Simulation summary

## nitrided SiO2 on Si(001), O atom (bonded to 2 Si at 1.55 to 1.70 Å with an angle of 166°; 1.6 Å from the defect's centre; 5.4 Å into the amorphous SiO2 from the interface) at a Si dangling bond (backed by three O) (charge +1; 5.6 Å into the amorphous SiO2 from the interface) in a stack
HSE results
remark: one small model of the interface
intrinsic-atomic-orbital (IAO) charge of O (ground state): -0.86 e